Computed values

Compound; Symmetry; System; Method; Remark; Result
orthorhombic LiAgIn2Se4; Pmn21; -; r2SCAN+rVV10; -; volume 27 Å³ per atom
monoclinic Cs6Co4O11; C2/m; -; r2SCAN+U; -; "largest atomic moment 2.83 μB; magnetisation 0.00 T; lead of parallel spins over the best other order -322 meV per magnetic atom"
monoclinic Rb2FeI3Br; P21; -; r2SCAN+U; the magnetic order is undecided; net moment 0.6 μB per atom
orthorhombic Mg3Ru5PdSn3; Imm2; -; DFT-r2SCAN; -; volume 16 Å³ per atom
hexagonal WMnB; P-62m; -; DFT-PBE; -; energy of formation -0.4 eV per atom
hexagonal SrCoOSe; P63mc; -; r2SCAN+rVV10; -; "largest atomic moment 2.16 μB; magnetisation 0.00 T"
orthorhombic Ge2ON2; Cmc21; -; r2SCANh; -; "calculated least direct gap 4.42 eV; density 4.58 g/cm³; energy above competing phases 4 meV/atom"
orthorhombic RbInH2; Cmcm; gap: HSE06, wavelength: 589, thickness: 500; r2SCAN with independent particles and HSE06's gap, at long wavelengths; -; "long-wave refractive index by independent particles 2.32; long-wave birefringence by independent particles 0.956"